At the PBEsol level, D022 Al3Nb [I4/mmm] (+3.6% uniaxial strain parallel to [001]) shows a density of states within about 0.2 eV of the Fermi level of 0.146 states/eV per atom, an energy relative to the unstrained cell of 15.99 meV/atom and a uniaxial stress, positive in tension of 9.078 GPa.